Within harmonic transition-state theory on rev-vdW-DF2, the surface reaction Mo(C<sub>6</sub>H<sub>6</sub>)(ads) → Mo(ads) + C<sub>6</sub>H<sub>6</sub>(ads) on Mo(110) (O precoverage 10.7 nm⁻²) (surface cell area 1.12 nm²) (remark: this method missed its lab check on clean surfaces' barriers; the layer rearranges into a higher form than its reference, and a lower one may exist; the layer has a lower arrangement that the search missed; only an estimate, as no saddle converged) is found to have a log10 of the backward rate constant in s⁻¹ (300 °C, per site at unit coverages) of 2.1.
breakdown of RuH(PF<sub>3</sub>)<sub>3</sub> already adsorbed on ruthenium (0001) into RuH(PF<sub>3</sub>)<sub>2</sub>* and PF<sub>3</sub>* was studied in harmonic transition-state theory on optB88-vdW//rev-vdW-DF2 (remark: the same calculation in rev-vdW-DF2 missed its lab check on barriers; a bond is so stretched that an adsorbate may be little more than its pieces; a ligand is bound by another atom than usual; an earlier saddle may be higher), where its log10 of the backward rate constant in s⁻¹ (300 °C, per site at unit coverages) equals 6.4.
the elementary step SiHBr* → SiH* + Br* on Si-terminated MoSi<sub>2</sub>(10-11) (hexagonal phase) was studied in harmonic transition-state theory on rev-vdW-DF2 (remark: this method missed its lab check on barriers; the surface itself rearranges), where its log10 of the backward rate constant in s⁻¹ (300 °C, per site at unit coverages) equals 4.9.
the dissociation of adsorbed CH<sub>3</sub>CH(CH<sub>3</sub>)O into adsorbed CH<sub>3</sub>C(CH<sub>3</sub>)O and adsorbed H on the Si-terminated (021) surface of C49-TiSi<sub>2</sub> (indexed with a < c < b) was studied in harmonic transition-state theory on rev-vdW-DF2 (remark: this method missed its lab check on barriers; the surface itself rearranges), where its log10 of the backward rate constant in s⁻¹ (300 °C, per site at unit coverages) equals 4.5.